Calculated properties

tetragonal VCo15Ni4 [P4/mmm] by r2SCAN => V/N 11 Å³ per atom
Mg2Pd3Ga9 [C2/c] by r2SCAN => V/N 17 Å³ per atom